Relaxed structures from a DFT study of these cases:
- solid Gd(C2H12B2N)3(thf) (C2H12B2N has SMILES [BH3-][N+]([BH3-])(C)C); molecular crystal, an ordered model of a disordered crystal
- gaseous Gd(C2H12B2N)3(thf) (C2H12B2N has SMILES [BH3-][N+]([BH3-])(C)C); an ordered model of a disordered crystal

They can include metastable forms, forms that only their symmetry keeps from distorting, and reference structures, such as a clean host or a free molecule. Many lattices were held, and may come from another functional.

The crystal (GdB6C10H44N3O), relaxed in rev-vdW-DF2 with the lattice free:
{"group": "Pca2_1", "cell": {"a": 21.471, "b": 10.249, "c": 20.319}, "sites": [["B", "4a", 0.0261, 0.6167, 0.5719], ["B", "4a", 0.0331, 0.3987, 0.6325], ["B", "4a", 0.0454, 0.4584, 0.895], ["B", "4a", 0.0657, 0.1908, 0.434], ["B", "4a", 0.0993, 0.9692, 0.7055], ["B", "4a", 0.1215, 0.41, 0.4383], ["B", "4a", 0.1239, 0.5758, 0.9683], ["B", "4a", 0.155, 0.9959, 0.8162], ["B", "4a", 0.1664, 0.9109, 0.2761], ["B", "4a", 0.2206, 0.7314, 0.2105], ["B", "4a", 0.2283, 0.1373, 0.0991], ["B", "4a", 0.2486, 0.2474, 0.2092], ["C", "4a", 0.0087, 0.6034, 0.6944], ["C", "4a", 0.0139, 0.894, 0.0905], ["C", "4a", 0.048, 0.8943, 0.8083], ["C", "4a", 0.0542, 0.0154, 0.094], ["C", "4a", 0.0577, 0.1251, 0.79], ["C", "4a", 0.0702, 0.0373, 0.0214], ["C", "4a", 0.0821, 0.8993, 0.9973], ["C", "4a", 0.1068, 0.7158, 0.2342], ["C", "4a", 0.1131, 0.5744, 0.652], ["C", "4a", 0.1154, 0.2826, 0.332], ["C", "4a", 0.1439, 0.9077, 0.5557], ["C", "4a", 0.1441, 0.3452, 0.9311], ["C", "4a", 0.1517, 0.5195, 0.8517], ["C", "4a", 0.1526, 0.8407, 0.4896], ["C", "4a", 0.1545, 0.3102, 0.1419], ["C", "4a", 0.1791, 0.6839, 0.3234], ["C", "4a", 0.1815, 0.2015, 0.4191], ["C", "4a", 0.2235, 0.8439, 0.4815], ["C", "4a", 0.2432, 0.3727, 0.603], ["C", "4a", 0.2456, 0.813, 0.5507], ["Gd", "4a", 0.0027, 0.3905, 0.4988], ["Gd", "4a", 0.2272, 0.9778, 0.7001], ["H", "4a", 0.004, 0.8911, 0.7805], ["H", "4a", 0.0126, 0.835, 0.1355], ["H", "4a", 0.0126, 0.1247, 0.7642], ["H", "4a", 0.0157, 0.7097, 0.6974], ["H", "4a", 0.0172, 0.2452, 0.4147], ["H", "4a", 0.0201, 0.4131, 0.9449], ["H", "4a", 0.022, 0.6146, 0.1152], ["H", "4a", 0.0228, 0.5566, 0.7409], ["H", "4a", 0.025, 0.5688, 0.8832], ["H", "4a", 0.0284, 0.4136, 0.0605], ["H", "4a", 0.0294, 0.0982, 0.116], ["H", "4a", 0.0302, 0.0815, 0.9954], ["H", "4a", 0.0312, 0.7347, 0.5734], ["H", "4a", 0.0342, 0.0832, 0.5754], ["H", "4a", 0.035, 0.3864, 0.8487], ["H", "4a", 0.0374, 0.9164, 0.8599], ["H", "4a", 0.0408, 0.4173, 0.1853], ["H", "4a", 0.0429, 0.3408, 0.6836], ["H", "4a", 0.05, 0.1431, 0.8428], ["H", "4a", 0.0504, 0.955, 0.6769], ["H", "4a", 0.061, 0.5734, 0.5285], ["H", "4a", 0.0641, 0.0777, 0.416], ["H", "4a", 0.068, 0.3536, 0.5893], ["H", "4a", 0.0691, 0.7351, 0.2697], ["H", "4a", 0.0693, 0.1977, 0.4946], ["H", "4a", 0.0696, 0.8832, 0.9457], ["H", "4a", 0.0715, 0.7992, 0.805], ["H", "4a", 0.0719, 0.3352, 0.3211], ["H", "4a", 0.0738, 0.467, 0.4195], ["H", "4a", 0.0871, 0.2028, 0.7695], ["H", "4a", 0.0957, 0.6741, 0.9501], ["H", "4a", 0.0967, 0.9962, 0.1229], ["H", "4a", 0.0979, 0.7694, 0.1883], ["H", "4a", 0.0988, 0.5307, 0.0184], ["H", "4a", 0.1025, 0.8755, 0.5829], ["H", "4a", 0.1085, 0.6106, 0.2232], ["H", "4a", 0.1113, 0.0994, 0.0142], ["H", "4a", 0.114, 0.1848, 0.3094], ["H", "4a", 0.1176, 0.3081, 0.9733], ["H", "4a", 0.1199, 0.3942, 0.4985], ["H", "4a", 0.1211, 0.6794, 0.6596], ["H", "4a", 0.1254, 0.9413, 0.3146], ["H", "4a", 0.1274, 0.8922, 0.4502], ["H", "4a", 0.128, 0.2349, 0.1684], ["H", "4a", 0.1281, 0.0619, 0.6806], ["H", "4a", 0.1282, 0.5197, 0.6959], ["H", "4a", 0.1306, 0.8681, 0.701], ["H", "4a", 0.1307, 0.8685, 0.0046], ["H", "4a", 0.1334, 0.6154, 0.837], ["H", "4a", 0.1349, 0.3228, 0.0922], ["H", "4a", 0.1355, 0.7393, 0.4917], ["H", "4a", 0.1401, 0.5417, 0.6092], ["H", "4a", 0.1412, 0.2745, 0.8904], ["H", "4a", 0.1414, 0.7014, 0.3591], ["H", "4a", 0.1436, 0.015, 0.5508], ["H", "4a", 0.1458, 0.4496, 0.811], ["H", "4a", 0.151, 0.0139, 0.8754], ["H", "4a", 0.1513, 0.4034, 0.1687], ["H", "4a", 0.1552, 0.337, 0.3118], ["H", "4a", 0.1588, 0.9674, 0.2228], ["H", "4a", 0.1667, 0.4753, 0.4232], ["H", "4a", 0.178, 0.6012, 0.9808], ["H", "4a", 0.1795, 0.8896, 0.8045], ["H", "4a", 0.1807, 0.1033, 0.397], ["H", "4a", 0.1814, 0.5789, 0.3121], ["H", "4a", 0.1862, 0.0858, 0.7923], ["H", "4a", 0.1875, 0.1937, 0.4727], ["H", "4a", 0.1932, 0.3583, 0.9455], ["H", "4a", 0.1944, 0.3413, 0.5993], ["H", "4a", 0.1969, 0.0523, 0.1276], ["H", "4a", 0.1971, 0.2113, 0.7026], ["H", "4a", 0.2016, 0.5291, 0.8633], ["H", "4a", 0.2089, 0.8555, 0.0629], ["H", "4a", 0.2096, 0.804, 0.1635], ["H", "4a", 0.2114, 0.1442, 0.042], ["H", "4a", 0.216, 0.1094, 0.6018], ["H", "4a", 0.2172, 0.1603, 0.236], ["H", "4a", 0.2176, 0.9415, 0.2997], ["H", "4a", 0.2207, 0.2573, 0.3983], ["H", "4a", 0.2219, 0.6184, 0.1926], ["H", "4a", 0.2237, 0.7155, 0.3444], ["H", "4a", 0.2285, 0.7601, 0.7355], ["H", "4a", 0.2378, 0.3876, 0.0532], ["H", "4a", 0.2395, 0.9416, 0.4662], ["H", "4a", 0.2414, 0.772, 0.4461], ["H", "4a", 0.246, 0.4645, 0.631], ["H", "4a", 0.2461, 0.3454, 0.243], ["H", "4a", 0.247, 0.7072, 0.5605], ["N", "4a", 0.0459, 0.5499, 0.639], ["N", "4a", 0.089, 0.9971, 0.7808], ["N", "4a", 0.1174, 0.4727, 0.9107], ["N", "4a", 0.1221, 0.2702, 0.4046], ["N", "4a", 0.1674, 0.7586, 0.2621], ["N", "4a", 0.2208, 0.2696, 0.1377], ["O", "4a", 0.0427, 0.8138, 0.0385], ["O", "4a", 0.1989, 0.8711, 0.5951]]}

A free molecule (6 B, 10 C, 1 Gd, 44 H, 3 N and 1 O atoms), relaxed in rev-vdW-DF2:
65
pbc="F F F"
H -2.341 -2.354 -0.305
H -3.329 -1.016 0.37
H 0.078 -2.209 2.258
H -1.195 -1.436 3.262
H -3.748 -2.26 2.43
H -3.76 -3.593 1.242
H -1.966 -3.75 3.287
H -1.359 -4.037 1.631
H 3.568 -3.392 -0.904
H 3.69 -1.646 -0.508
H 4.043 -2.203 -2.173
H 1.751 -4.172 -2.332
H 2.229 -2.974 -3.593
H 0.554 -2.993 -2.959
H 0.97 3.725 3.47
H 0.798 3.814 1.686
H 2.419 3.98 2.43
H 3.497 2.039 3.414
H 2.648 0.462 3.419
H 2.058 1.786 4.474
H -2.991 1.507 -3.876
H -1.254 1.061 -3.815
H -1.721 2.771 -4.068
H -2.682 4.041 -2.235
H -2.938 3.251 -0.648
H -3.965 2.787 -2.043
H 1.132 -3.515 0.076
H 2.382 -0.454 -3.169
H 3.383 2.122 0.864
H -0.296 1.397 3.582
H -0.18 3.542 -2.106
H -3.469 0.332 -1.588
H -0.089 -2.123 -0.723
H 1.44 -1.587 0.5
H 2.11 0.08 -1.267
H 0.537 -0.573 -2.369
H 1.537 2.069 0.116
H 2.339 0.401 0.946
H 0.468 0.074 2.275
H -0.51 1.719 1.619
H 0.269 1.605 -1.962
H -0.56 2.573 -0.383
H -2.215 0.918 -0.121
H -1.541 -0.176 -1.689
O -1.435 -1.219 1.202
C -2.636 -1.828 0.62
C -1 -2.029 2.354
C -3.144 -2.793 1.677
C -1.836 -3.298 2.294
C 3.414 -2.371 -1.286
C 1.61 -3.144 -2.7
C 1.444 3.477 2.508
C 2.515 1.549 3.501
C -1.989 1.834 -3.557
C -2.955 3.099 -1.735
N 1.986 -2.175 -1.64
N 1.629 2.007 2.403
N -1.972 2.045 -2.088
B 1.065 -2.386 -0.375
B 1.747 -0.694 -2.163
B 2.281 1.633 1.003
B 0.236 1.264 2.498
B -0.524 2.488 -1.612
B -2.341 0.706 -1.335
Gd 0.118 0.243 -0.085

A free molecule (6 B, 10 C, 1 Gd, 44 H, 3 N and 1 O atoms), relaxed in rev-vdW-DF2:
65
pbc="F F F"
H -2.575 0.017 2.099
H -1.387 -0.871 3.109
H -2.193 -2.161 -0.671
H -1.611 -3.369 0.523
H -2.733 -2.906 3.045
H -4.024 -1.674 3.084
H -4.008 -3.409 0.984
H -4.171 -1.668 0.615
H 3.786 -3.382 -1.064
H 3.871 -1.647 -0.615
H 4.211 -2.143 -2.302
H 1.973 -4.161 -2.497
H 2.394 -2.905 -3.722
H 0.732 -2.997 -3.061
H 1.187 3.345 3.696
H 0.944 3.555 1.93
H 2.591 3.691 2.62
H 2.329 1.353 4.518
H 3.725 1.701 3.429
H 2.895 0.115 3.351
H -2.947 1.512 -3.748
H -1.202 1.095 -3.729
H -1.702 2.807 -3.886
H -3.924 2.668 -1.835
H -2.67 3.957 -1.977
H -2.887 3.078 -0.431
H 1.333 -3.622 -0.09
H 2.49 -0.403 -3.213
H 3.515 1.963 0.896
H -0.057 1.043 3.685
H -0.152 3.499 -1.905
H -3.359 0.178 -1.522
H 0.112 -2.186 -0.792
H 1.641 -1.72 0.45
H 2.232 0.06 -1.293
H 0.66 -0.597 -2.393
H 1.642 1.936 0.215
H 2.496 0.228 0.9
H 0.657 -0.235 2.299
H -0.336 1.444 1.749
H 0.334 1.566 -1.867
H -0.488 2.433 -0.229
H -2.115 0.749 -0.042
H -1.412 -0.241 -1.668
O -1.383 -1.375 1.091
C -2.115 -0.967 2.295
C -2.154 -2.419 0.394
C -3.165 -2.046 2.509
C -3.517 -2.43 1.068
C 3.601 -2.354 -1.41
C 1.797 -3.125 -2.825
C 1.625 3.171 2.701
C 2.753 1.191 3.515
C -1.948 1.84 -3.423
C -2.916 2.984 -1.524
N 2.163 -2.184 -1.738
N 1.822 1.715 2.485
N -1.917 1.971 -1.944
B 1.267 -2.468 -0.465
B 1.877 -0.694 -2.207
B 2.425 1.45 1.041
B 0.443 0.951 2.582
B -0.47 2.415 -1.461
B -2.243 0.586 -1.257
Gd 0.258 0.093 -0.073
